Calculations on a neutral I_Br center in a sheet of Bi₂O₂BrI (24-atom supercell) with r2SCAN meta-GGA (remark: doubtful) yield an ionization potential (IP) of 6.68 eV. With r2SCAN meta-GGA, we obtain for a neutral Va_Ga center (next to 1 In, 2 Se and 1 Te) in a sheet of In₂GaTeSe₂ (relative to the pure elements, supercell of 36 atoms) a defect formation enthalpy ΔH_f of 2.15 eV. With r2SCAN meta-GGA, we obtain for a Sr₂ZnPAs(110) slab [Cmc2₁, orthorhombic] (16.3 Å thin film) an electron affinity χ of 1.71 eV. With PET-OMAD-S (machine-learned potential), we obtain for a S_P center in Ba₈Pd₃P [R3̄m, rhombohedral] (1 out of 4) a substitution energy E_sub of -1.57 eV. Calculations on the (100) surface of SrAuCuSi2 [I-4m2] (6.4 Å film) with PET-OMAD-S (machine-learned potential) yield a surface energy of 1.03 J m⁻². With DFT (PBEsol), we obtain for Cs substituting for Ba (10-fold site) in Ba4Al5 [P63/mmc] (1 in 16) (remark: doubtful: the moment doesn't fit the electron count, so bands are partly filled on this k-mesh) a net spin magnetic moment per cell of 0.602 Bohr magnetons and a maximum local spin moment of 0.080 Bohr magnetons. With HSE12+SOC, we obtain for a Sc₃GeN(101) slab [P4/mbm, tetragonal] (3.5 Å thin film) (remark: doubtful: this k-mesh is coarse for a metal) an electron affinity χ of 2.39 eV. With rVV10, we obtain for Mo3Se2S2Te2 [Cm] a harmonic mean of the directional hole effective masses of 1.019 mₑ, a shear modulus (VRH average) of 30.30 GPa, a polycrystalline Young's modulus (Hill) of 75.18 GPa, a max. Γ phonon freq. (computed cell) of 382.2 cm⁻¹, an energy relative to the composition-weighted average of Mo₃S₄Te₂ and Mo₃Se₄Te₂ in their Cm forms of 7.101 meV atom⁻¹ and a Poisson's ratio (Hill) of 0.241. With EAM (force field), we obtain for Ti5TaCo4 [P4/mmm] (remark: without LO-TO splitting) a highest Γ-point phonon frequency of 266 cm⁻¹. Calculations on a Sc₂SnN(112̄0) slab [P6₃/mmc, hexagonal] (6.5 Å thin film) with DFT-LDA yield a calculated energy band gap of 0.00 eV. Calculations on a neutral Va_Ir center in LaHf₂Ir₂ [I4/mmm, tetragonal] (25-atom supercell) with DFT (PBEsol) yield a D(E) averaged from about 0.4 eV below to about 0.4 eV above E_F of 0.863 states/eV per atom. Calculations on a neutral Va_Mg center in Mg₂TiIn₃S₈ [R3̄m, rhombohedral] (relative to the pure elements, supercell of 28 atoms) with PET-OMat-S+D3(BJ) (machine-learned potential) yield a defect formation enthalpy ΔH_f of 2.65 eV.